Q: What does PBEsol ΔSCF on r2SCAN+rVV10 geometries give for a surface Rh atom (bonded to 9 Rh, and to Cl of the adsorbate; level with the adsorbate-free surface's top heavy atom; one of 6 alike) beside reacted SOCl2 (split into OS (on Rh) and 2 × Cl (on Rh)) on bare Rh(111) (coverage 1.01 per nm²) (remark: other products may be lower)?
A: The Rh 3d5/2 BE (vs. E$_F$, one-point calibration to experiment) is 306.86 eV and the ΔE$_B$(Rh 3d5/2) relative to the substrate line is -0.36 eV.